compound  symmetry  functional  result
Au$_{3}$Ga$_{2}$Pd$_{2}$  C2/m  r2SCAN  calculated band gap 0.00 eV
CoFeNi$_{2}$  P4/mmm  r2SCAN  logarithmic volume derivative of the magnetic moment 0.54; K 208 GPa
In$_{2}$Ni$_{9}$Ti  P4/mmm  r2SCAN  interband contribution to ε$_{2}$ at 0.5 eV 52; interband contribution to ε$_{2}$ at 0.75 eV 58; interband contribution to ε$_{2}$ at 1 eV 67; interband contribution to ε$_{2}$ at 1.25 eV 62; interband contribution to ε$_{2}$ at 1.5 eV 52; interband contribution to ε$_{2}$ at 2 eV 23
Sr2InTeSe5  Cmc21  r2SCAN+rVV10  volume 28.2 Å3/atom
CdP$_{14}$Sn  Pnma  r2SCAN  V$_{zz}$(Cd) -6.74 ×10²¹ V/m²; EFG asymmetry parameter η at the Cd site 0.92; V$_{zz}$(Sn) -19.8 ×10²¹ V/m²; EFG asymmetry parameter η at the Sn site 0.05
K2SrSnTe4  I-42m  r2SCAN+rVV10  Bader volume averaged over K sites 21.9 Å3; Bader volume averaged over Sr sites 22.2 Å3; Bader volume averaged over Sn sites 24.5 Å3; Bader volume averaged over Te sites 48.9 Å3
In$_{3}$Ti$_{4}$  P6$_{3}$/m  r2SCAN  electronic DOS at the Fermi energy 0.45 per eV per atom
NiIrO4  Cmmm  r2SCAN+U  Re(ε) at 633 nm 5.5; dielectric loss factor ε″ at 633 nm wavelength 13
C11H12F2O4  C2  r2SCAN+rVV10  energy above the convex hull 261 meV atom⁻¹; cohesive energy of the solid 4.80 eV atom⁻¹; theoretical density 1.61 g/cm^3
HNaO$_{7}$P$_{2}$Zn  P-1  r2SCAN  V$_{zz}$(Na) 1.01 ×10²¹ V/m²; EFG asymmetry parameter η at the Na site 0.53; abs(C$_{Q}$) for Na 2.55 MHz; highest pure quadrupole resonance frequency of sodium 1.33 MHz; V$_{zz}$(Zn) 2.17 ×10²¹ V/m²; EFG asymmetry parameter η at the Zn site 0.57
AlMnZr  Imma  r2SCAN  interband contribution to ε$_{2}$ at 0.5 eV 59; interband contribution to ε$_{2}$ at 0.75 eV 43; interband contribution to ε$_{2}$ at 1 eV 34; interband contribution to ε$_{2}$ at 1.25 eV 27; interband contribution to ε$_{2}$ at 1.5 eV 22; interband contribution to ε$_{2}$ at 2 eV 17
SrCoCmO$_{4}$  I4mm  r2SCAN+U  conduction-band effective mass 0.81 mₑ